Computed values

We ran HSE12s on a 2D form of W₂Se₃Te (No. 6) (1L) (remark: doubtful: this k-mesh is coarse for a metal) and found that its electron affinity is 5.2 eV. We ran DFT-r2SCAN on a neutral Ga vacancy in Y2GaSi2 (P4/mbm) (30-atom cell) and found that its density of states within about 0.4 eV of the Fermi level is 0.338 states/eV per atom. We ran MACE-MPA-0 (machine-learned potential) on Hf₄Ru₅Sn intermetallic (No. 123) and found that its volume is 17 Å³/atom. We ran DFT (LDA) on a (110)-oriented surface of MgMnRhPt intermetallic (No. 216) (film 4.3 angstroms in thickness) and found that its net magnetic moment is 1.0 μB/atom. When a Ge_N center in Ca₂LiNSe (No. 123) (1/8 substitution) is calculated with DFT-r2SCAN, the substitution energy is 4.2 eV. When a Re_Cu center in stannite-type CZGSe (1/8 substitution) is calculated with DFT-r2SCAN (remark: doubtful: the moment doesn't fit the electron count, so bands are partly filled on this k-mesh), the net spin moment of the cell is 0.750 μB and the largest spin moment on one atom is 0.370 μB. When a W_Zn center in ilmenite-type zinc tin trioxide (1/8 substitution) is calculated with DFT (LDA) (remark: doubtful: it includes the strain energy of another functional's geometry), the substitution energy is 1.9 eV. When TiRuRhIn intermetallic (No. 216) is calculated with DFT-PBEsol, the volume is 15 Å³/atom. When a (010)-oriented surface of lead cadmium sulfide Pb₄CdS₅ (No. 71) (film 11.7 angstroms in thickness) is calculated with HSE12s (remark: doubtful: it includes the strain energy of another functional's geometry), the surface energy is 0.1 J/m2. We ran MS2 on Y₅LaAs₃P₃ (No. 8) (remark: doubtful: it includes the strain energy of another functional's geometry) and found that its formation energy is -1.7 eV/atom. When the tantalum gold antimonide Ta₆AuSb (No. 115) is calculated with SevenNet-l3i5 (machine-learned potential), the bulk modulus is 190 GPa. When a (101̄0)-oriented surface of SrPdIn intermetallic (No. 189) (film 6.5 angstroms in thickness) is calculated with DFT-HSE06 (remark: doubtful: it includes the strain energy of another functional's geometry), the surface energy is 0.7 J/m2. When Sn₂Hf₂S₇Se (No. 156) is calculated with DFT (LDA), the theoretical widest gap near the Fermi level is 0.644 eV and the theoretical gap between filled and empty levels is 0.644 eV. When a film with its surfaces parallel to the (110) planes of ScPtSn intermetallic (approximately 9 Å thick) is calculated with DFT-PBEsol, the density of states within about 0.2 eV of the Fermi level is 0.756 states/eV per atom. We ran DFT-HSE06 on a V_Lu (q = 0) center in C15 Rh₂Lu (24 atoms/cell) and found that its density of states within about 0.4 eV of the Fermi level is 0.527 states/eV per atom. When a 2D form of diindium tritelluride (No. 12) (2-layer) is calculated with r²SCAN+D3(BJ), the theoretical smallest direct gap is 1.080 eV. Experiment gives bulk In2Te3 (F-43m) a smallest direct gap of 1.14 eV (298 K). We ran DFT-HSE06 on a neutral V-on-Pt antisite in V2RhPt (Cmmm) (32-atom cell) and found that its density of states within about 0.4 eV of the Fermi level is 0.670 states/eV per atom. When Zr₂Co₂Sn intermetallic (No. 127) is calculated with PET-OMat-S (machine-learned potential), the elastic constant C44 is 64.16 GPa, the Poisson's ratio (Hill average) is 0.316, the longitudinal speed of sound in a polycrystal is 5.022 km/s, the transverse speed of sound in a polycrystal is 2.607 km/s and the elastic Debye temperature is 337.3 K. We ran DFT-PBEsol on a (010)-oriented surface of lanthanum platinum germanide La₃Pt₄Ge₂ (No. 12) (film 4.3 angstroms in thickness) and found that its work function is 3.3 eV. We ran r²SCAN+SOC on a (110)-oriented surface of Rh₂Pt₃ intermetallic (No. 139) (film 7.7 angstroms in thickness) and found that its density of states within about 0.2 eV of the Fermi level is 1.516 states/eV per atom. We ran MS-B86bl on Ba₂AgCu intermetallic (No. 11) (remark: doubtful: it includes the strain energy of another functional's geometry) and found that its formation energy is -0.1 eV/atom. We ran PET-OMat-S (machine-learned potential) on ZrTi3Fe2As3 (Amm2) and found that its formation energy is -0.7 eV/atom. When Hg2Zn2STe3 (Cm) is calculated with HSE12, the theoretical band gap is 0.9 eV. We ran mBEEF on a (010)-oriented surface of GaAgSTe (No. 9) (film 12.7 angstroms in thickness) (remark: doubtful: it includes the strain energy of another functional's geometry) and found that its surface energy is 0.3 J/m2.